{"compound": "V₂O₁₁Se₂", "space_group": "C2/c", "method": "r2SCAN shifted to the HSE06 gap", "refractive index in the long-wavelength limit": 2.03, "ion-clamped dielectric constant": 4.11, "refractive index at 589 nm": 2.10, "static electronic birefringence": 0.143, "Δn(589 nm)": 0.192, "Abbe value": 18}